Simulation summary

* TbPdSb2 (space group P4/nmm): r2SCAN meta-GGA elastic modulus c11 116 GPa, elastic modulus c12 49.9 GPa, elastic modulus c13 58.7 GPa, elastic modulus c33 110 GPa, elastic modulus c44 32.9 GPa, elastic modulus c66 30.5 GPa
* Y4GeSi3 (space group Pmm2, no. 25): r2SCAN meta-GGA elastic modulus c11 182 GPa, elastic modulus c12 67.7 GPa, elastic modulus c13 23.7 GPa, elastic modulus c22 170 GPa, elastic modulus c23 42.0 GPa, elastic modulus c33 204 GPa
* Sr2Rh4ZnGe3 (space group P-4m2, no. 115): r2SCAN meta-GGA elastic modulus c11 175 GPa, elastic modulus c12 77.4 GPa, elastic modulus c13 96.7 GPa, elastic modulus c33 160 GPa, elastic modulus c44 48.7 GPa, elastic modulus c66 51.4 GPa
* ZnSnF4 (space group P1, no. 1): r2SCAN meta-GGA elastic modulus c45 2.4 GPa, elastic modulus c46 2.2 GPa, elastic modulus c56 -0.4 GPa